First-principles data

| compound | symmetry | case | method | conduction-band effective mass [m0] |
|---|---|---|---|---|
| cubic rubidium selenide | - | at 0.5 GPa | PBEsol+D3+SOC | 0.31 |
| zinc-blende magnesium telluride | - | - | r2SCAN meta-GGA | 0.19 |
| Zn₂STe | P3m1, no. 156 | at 2 GPa | DFT-LDA | 0.15 |
| In₄P₃Sb | I4̄2m, no. 121 | - | revTPSS | 0.03 |